1. Zr$_4$Si$_3$Sb$_5$ (space group P-4m2): r²SCAN bulk modulus 106 GPa
2. Ta$_4$CoC$_2$ (space group P6$_3$/mmc): r²SCAN bulk modulus 242 GPa
3. Ta6Co16Ge7 (space group Fm-3m): r²SCAN bulk modulus 221 GPa
4. BaAuSb (space group P6$_3$/mmc): PBEsol bulk modulus 51 GPa
5. HfTaC$_2$ (space group R-3m): r²SCAN bulk modulus 294 GPa
6. güggenite (Cu$_2$MgO$_3$): r2SCAN+U bulk modulus 112 GPa
7. Cu2In2SiS6 (space group C2): r²SCAN bulk modulus 58 GPa
8. MnCoGa$_2$ (space group P4/mmm): r²SCAN bulk modulus 117 GPa